Calculated properties

Formula, Symmetry, Method, Remark, ΔH_mix relative to CdFCl (R-3m) and CaFCl (R-3m) [meV atom⁻¹]
Cd3CaF4Cl4, Pm, DFT (LDA), doubtful: it includes the strain energy of another functional's geometry, -4.074
CdCa3F4Cl4, Pm, LC-ωPBE, doubtful: it includes the strain energy of another functional's geometry, -4.782